[PBE+D3] germanium carbide (space group R-3m), uniaxial strain ∥ [0001]: +2.4%: hole effective mass m_h* harmonically averaged over directions = 0.307 m₀
[DFT (PBEsol)] lithium cyanamide (space group I4/mmm), uniaxial strain ∥ [001]: -1%: average Poisson strain = 0.467 %